Simulation summary

Q: What does r2SCAN+DMFT on the frontier bands at 600 K, paramagnetic give for V2Si2O7 (space group P-1)?
A: The frontier-band DMFT long-time local moment is 2 Bohr magnetons.